DFT results

SiO2 [C2/m], gap: HSE06, wavelength: 589, thickness: 500 | r2SCAN with independent particles and HSE06's gap, where absorption reaches 1 per μm (remark: 0.61 eV above the gap) | absorption onset (α = 1 μm⁻¹): 9.08 eV
CuHgSeI [Pmma] | r2SCAN with independent particles and HSE06's gap, where absorption reaches 1 per μm (remark: by direct transitions alone, 0.12 eV above the indirect gap) | absorption onset (α = 1 μm⁻¹): 2.00 eV
NdAsSe [Imm2], gap: HSE06, wavelength: 589, thickness: 500 | r2SCAN+rVV10 with independent particles and HSE06's gap, where absorption reaches 1 per μm | absorption onset (α = 1 μm⁻¹): 0.43 eV
Y5Si3N9 [Cmce] | r2SCAN with independent particles and HSE06's gap, where absorption reaches 1 per μm (remark: 0.46 eV above the gap) | absorption onset (α = 1 μm⁻¹): 3.47 eV
TaSiO4 [C2/m] | r2SCAN with independent particles and G0W0's gap, where absorption reaches 1 per μm (remark: by direct transitions alone, 0.52 eV above the indirect gap) | absorption onset (α = 1 μm⁻¹): 2.01 eV
La2AcRhO7 [Cmcm] | an independent-particle absorption spectrum (r2SCAN, shifted to HSE06's gap) (remark: by direct transitions alone, 0.24 eV above the indirect gap) | absorption onset (α = 1 μm⁻¹): 1.21 eV
Li6Zn2In4Ga8Se12S5 [P-3m1] | r2SCAN with independent particles and HSE06's gap, where absorption reaches 1 per μm (remark: 0.44 eV above the gap) | absorption onset (α = 1 μm⁻¹): 1.90 eV
Mg2AsI6Br [P-1] | r2SCAN with independent particles and HSE06's gap, where absorption reaches 1 per μm | absorption onset (α = 1 μm⁻¹): 3.33 eV